Computed values

Formula & Case & Method & Remark & Thermodynamic threshold energy at 0 K [eV] \\
\hline
the gas-phase dissociative electron attachment e⁻ + CHF2CN → CF2CN + H⁻ & parent molecule: difluoroacetonitrile & PBE0-D3(BJ)//ωB97X-D3(BJ) & not checked against measurements & 3.24 \\
gas-phase dissociative electron attachment e⁻ + SiMe2(OEt) → SiMe(OEt)⁻ + CH3 & - & ωB97M-V//ωB97X-D3(BJ) & not checked against measurements & 2.09 \\
electron-impact fragmentation of Ge(O)H$_{2}$ gas into a rearranged Ge(O)H⁺ cation and the atomic anion H⁻ & - & ωB97M-V//ωB97X-D3(BJ) & not checked against measurements; unsure, as CCSD(T) disagrees & 7.52 \\
gas-phase EI fragmentation GeCl$_{3}$(OAc) + e⁻ → [OAc]⁺ (rearrangement ion) + GeCl$_{3}$ + 2e⁻ & - & ωB97M-V//ωB97X-D3(BJ) & not checked against measurements & 11.40 \\
gas-phase reaction e + PFCl → PF + Cl⁺ + 2e & - & CCSD(T)//ωB97X-D3(BJ) & not checked against measurements & 16.31 \\
Br⁻ + GeI⁺ ion-pair channel of gas-phase GeBrI under electron impact & - & CCSD(T)//ωB97X-D3(BJ) & not checked against measurements & 7.21 \\
Br⁻ + SiH$_{3}$⁺ ion-pair channel of gas-phase SiH$_{3}$Br under electron impact & - & PBE0-D3(BJ)//ωB97X-D3(BJ) & not checked against measurements & 8.82 \\
the gas-phase ion-pair formation e⁻ + SnOCl2 → SnCl2⁺ + O⁻ + e⁻ & - & B2GP-PLYP-D3(BJ)//ωB97X-D3(BJ) & not checked against measurements & 10.86 \\
dissociative electron attachment to gas-phase Si(OH)$_{2}$ producing Si(OH)⁻ and OH & - & r2SCAN-D4//ωB97X-D3(BJ) & not checked against measurements & 4.63 \\
Sn(NH$_{2}$)$_{3}$⁺ formation from gas-phase SnF(NH$_{2}$)$_{3}$ (e⁻ + SnF(NH$_{2}$)$_{3}$ → Sn(NH$_{2}$)$_{3}$⁺ + F + 2e⁻) & - & B2GP-PLYP-D3(BJ)//ωB97X-D3(BJ) & not checked against measurements; a structure keeps a stray imaginary mode & 11.55 \\
gas-phase dissociative electron attachment e⁻ + Zr(NH2)(NMe2) → Zr(NH2)⁻ + NMe2 & - & ωB97M-V//ωB97X-D3(BJ) & not checked against measurements; a ground state's spin is unsure; spin-contaminated & 3.28 \\
the gas-phase dissociative ionization e⁻ + Ru(C2Me2)(CO)4 → Ru(CO)4 + MeC≡CMe⁺ + 2 e⁻ & C2Me2: 2-butyne & r2SCAN-D4//ωB97X-D3(BJ) & not checked against measurements & 10.11 \\